DFT results

the VCoGe(100) surface [Pnma] (8.9 Å slab) was studied in r2SCAN, where its work function Φ equals 3.94 eV.

Within vdW-DF-C09, the La₃Ag₂Al₄(110) surface [C2/m] (8.5 Å slab) is found to have a work function Φ of 2.95 eV.

Within LDA, a (110)-oriented slab of CoPt₂Cu (~8 Å thick, outermost Co replaced by Rh) is found to have a work function Φ of 5.53 eV.

Within PBEsol, the Hf₅NbIn₂(100) surface [I4/mmm] (10.8 Å slab) is found to have a work function Φ of 4.13 eV.

The (110) surface of ZrPt5Zn4 [P4/mmm] (8.2 Å film) was studied in HSE06, where its work function Φ equals 4.39 eV.

the RhCu₄Zn₅(101) surface [P4/mmm] (5.8 Å slab) was studied in vdW-DF-cx, where its work function Φ equals 3.96 eV.

Within vdW-DF-C09, the Ti₆MoCo₅(010) surface [Cmmm] (6.3 Å slab) is found to have a work function Φ of 3.88 eV.

A (110)-oriented slab of PtAg (roughly 8 Å in thickness, corresponding to a {100} face of the cubic parent) was studied in BEEF-vdW, where its work function Φ equals 5.05 eV.

the Sc₂ZnAl₂(100) surface [P4/mbm] (6.5 Å slab) was studied in SG4, where its work function Φ equals 3.39 eV.

the Y₃NiIn₂Ga₃(10-10) surface [P-62m] (12.3 Å slab) was studied in HSE06, where its work function Φ equals 3.55 eV.

the MgRh₂Al(110) surface [P4/mmm] (6.4 Å slab) was studied in SCAN+rVV10, where its work function Φ equals 4.58 eV.

the Ta₄AlGe(100) surface [I422] (6.2 Å slab) was studied in HSE06, where its work function Φ equals 3.77 eV.